Computed values

[r2SCAN meta-GGA] LaPtGeSi [P21/m], (010) surface, 13.0 Å film: work function φ = 3.88 eV
[r2SCAN+SOC] TaW3Mo4Ru4Pt4 [Immm] (remark: doubtful: it includes the strain energy of another functional's geometry): enthalpy of formation = -0.23 eV per atom
[HSE06 hybrid DFT] MnP-type VS (remark: doubtful: it includes the strain energy of another functional's geometry): enthalpy of formation = -1.03 eV per atom; vs measured: VS (B8, P63/mmc): formation enthalpy = -188 kJ/mol (298 K)
[AM05] Ba8AuAg3 [R-3m], neutral V_Ba (next to 2 Ag and 1 Au), 24-atom supercell: DOS within ~0.4 eV of EF = 0.693 states/eV per atom
[r2SCAN meta-GGA] PdAu, (100) film, thickness ≈ 9 Å, indexed as {0001} in the underlying hexagonal cell, Hg substituted for the outermost Au (remark: doubtful: the cells may differ in a second way, such as a distortion that only some of them made, so their differences needn't come from the stated change): DOS within ~0.2 eV of EF = 0.508 states/eV per atom
[r2SCAN meta-GGA] Mg2AgInS4 [I-42m], Ga substituting for Mg, 1 in 10: lattice parameter a = 5.791 angstrom, c lattice constant = 11.30 angstrom, mean distance between the dopant and its 4 nearest neighbours = 2.432 angstrom, ΔV_atom/V_atom = 0.347 %
[HSE12s] Au2AgZn [P4/mmm], (110) surface, 8.3 Å thick (remark: doubtful): DOS within ~0.2 eV of EF = 0.260 states/eV per atom
[HISS+SOC] BaMg2As2 [I4/mmm], (100) surface, 17.2 Å thick: theoretical band gap = 1.11 eV
[HSE06 hybrid DFT] AuGaTe3 [P-1], (010) surface, 19.2 Å thick: theoretical band gap = 0.35 eV
[HSE06 hybrid DFT] In2Ga2Al3N7 [R3m]: theoretical width of the largest electronic gap close to EF = 2.002 eV, theoretical occupied-unoccupied gap = 2.002 eV
[r2SCAN meta-GGA] BaCuCrAs2 [I-4m2], neutral Cr_As, 25 atoms per supercell, pure elements as reference: formation energy E_f = 4.00 eV
[SG4] ZrNiSi2 [Cmcm], (100) surface, 9.2 Å thick (remark: doubtful: it includes the strain energy of another functional's geometry): γ_surf = 2.08 J/m²
[DFT (PBEsol)] CoCr2Se4 [C2/m], (001) surface, 5.4 Å thick (remark: doubtful: the cells may differ in a second way, such as a distortion that only some of them made, so their differences needn't come from the stated change): γ_surf = 0.90 J/m²
[r2SCAN meta-GGA] K2VBr6 [Fm-3m]: lattice parameter a = 10.32 angstrom, density = 3.681 g/cm³, mean nearest-neighbor separation = 2.740 angstrom, minimum atomic pair distance r_min = 2.481 angstrom
[r2SCAN meta-GGA] LiCd3Ti4Al4Ga4 [Fmm2]: enthalpy of formation = -0.28 eV per atom
[HSE06 hybrid DFT] Ag2HgGeS3Te [Cm]: enthalpy of formation = -0.27 eV per atom